* a-SiO2 (4.1 OH/nm²), HfCl4 adsorbed on a full inhibitor layer of 1,2,4-triazole (bound by triazole + OH* → C2H2N3* + H2O; 3.4 per nm²), supercell area 1.45 nm², p_gas = 10 Pa: transition-state theory on ωB97M-V//r²SCAN+rVV10 (remark: not checked against measurements; one patch of a glass that a learned potential made; the slab has a lower form; with estimated vibrations) log10(equilibrium coverage) of the molecularly adsorbed species at 250 °C, as a fraction of sites and with reactions neglected 0.0
* amorphous Al2O3 with 7.2 OH per nm², H2 adsorbed on a full inhibitor layer of chlorotrimethylsilane (bound by SiMe3Cl + H* → SiC3H9* + HCl; 2.7 per nm²), 1.11 nm² cell, gas at 10 Pa: transition-state theory on ωB97M-V//r²SCAN+rVV10 (remark: r2SCAN+rVV10 missed its lab check on layers' densities and losses; one patch of a glass that a learned potential made; the slab has a lower form) log10(equilibrium coverage) of the molecularly adsorbed species at 250 °C, as a fraction of sites and with reactions neglected -9.0
* amorphous HfO2 with 6.7 OH per nm², (cyclopentadienyl)tris(dimethylamido)hafnium adsorbed on a full inhibitor layer of butanoic acid (bound by nPrCOOH + OH* → C4H7O2* + H2O; 5.0 per nm²), 1.19 nm² cell, gas at 10 Pa: transition-state theory on optB88-vdW//r²SCAN+rVV10 (remark: not checked against measurements; one patch of a glass that a learned potential made; with estimated vibrations) log10(equilibrium coverage) of the molecularly adsorbed species at 250 °C, as a fraction of sites and with reactions neglected -5.9
* bare Cu(111), dichlorobis(cyclopentadienyl)hafnium adsorbed on a full inhibitor layer of acetic acid (bound by AcOH → C2H3O2* + ½ H2; 6.7 per nm²), 1.48 nm² cell, gas at 10 Pa: transition-state theory on optB88-vdW//r²SCAN+rVV10 (remark: not checked against measurements; with estimated vibrations) log10(equilibrium coverage) of the molecularly adsorbed species at 250 °C, as a fraction of sites and with reactions neglected -9.3
* clean (0001) facet of Ru, Hf(NO3)4 adsorbed on a full inhibitor layer of acetic acid (bound by AcOH → C2H3O2* + ½ H2; 7.6 per nm²), less one molecule per cell,, supercell area 1.57 nm², p_gas = 10 Pa: transition-state theory on r²SCAN+rVV10 (remark: not checked against measurements; the adsorbed precursor has a lower state, perhaps behind a barrier; the adsorbed precursor is ionized, so this holds only at about one per cell; with estimated vibrations) log10(equilibrium coverage) of the molecularly adsorbed species at 250 °C, as a fraction of sites and with reactions neglected -6.9
* β-Si3N4(0001) with 6.0 OH/nm² and 6.0 NH/nm², bis(cyclopentadienyl)dihydridomolybdenum adsorbed, supercell area 1.50 nm², p_gas = 10 Pa: transition-state theory on ωB97M-V//r²SCAN+rVV10 (remark: not checked against measurements; the slab has a lower form) log10(equilibrium coverage) of the molecularly adsorbed species at 250 °C, as a fraction of sites and with reactions neglected -5.0
* monoclinic ZrO2(-111), hydroxylated (4.5 bridging OH per nm²), MoOF4 adsorbed, supercell area 1.33 nm², p_gas = 10 Pa: transition-state theory on ωB97M-V//r²SCAN+rVV10 (remark: not checked against measurements; includes a rearrangement of the surface) log10(equilibrium coverage) of the molecularly adsorbed species at 250 °C, as a fraction of sites and with reactions neglected 0.0
* clean (110) facet of W, tetrakis(tert-butoxo)hafnium adsorbed, supercell area 1.48 nm², p_gas = 10 Pa: transition-state theory on rev-vdW-DF2//r²SCAN+rVV10 (remark: this method missed its lab check on desorption) log10(equilibrium coverage) of the molecularly adsorbed species at 250 °C, as a fraction of sites and with reactions neglected 0.0
* bare TiN(100) surface, MoO2Cl2 adsorbed on a full inhibitor layer of benzenethiol (bound by PhSH → C6H5S* + ½ H2; 2.8 per nm²), less one molecule per cell,, supercell area 1.78 nm², p_gas = 10 Pa: transition-state theory on r²SCAN+rVV10 (remark: not checked against measurements; its electronic state is in doubt; with estimated vibrations) log10(equilibrium coverage) of the molecularly adsorbed species at 400 °C, as a fraction of sites and with reactions neglected 0.0
* a-TiO2 (4.1 OH/nm²), TiCl4 adsorbed on a full inhibitor layer of bis(dimethylamino)dimethylsilane (bound by SiMe2(NMe2)2 + H* → SiC4H12N* + C2H7N; 2.0 per nm²), less one molecule per cell,, supercell area 1.46 nm², p_gas = 10 Pa: transition-state theory on HSE06-D3(BJ)//r²SCAN+rVV10 (remark: not checked against measurements; one patch of a glass that a learned potential made; with estimated vibrations) log10(equilibrium coverage) of the molecularly adsorbed species at 250 °C, as a fraction of sites and with reactions neglected -1.0
* clean (111) facet of Pt, tricarbonyl(1,3-cyclohexadiene)ruthenium adsorbed, supercell area 1.07 nm², p_gas = 10 Pa: transition-state theory on rev-vdW-DF2//r²SCAN+rVV10 (remark: this method missed its lab check on desorption; its electronic state is in doubt; the adsorbed molecule has a nearly broken bond) log10(equilibrium coverage) of the molecularly adsorbed species at 250 °C, as a fraction of sites and with reactions neglected 0.0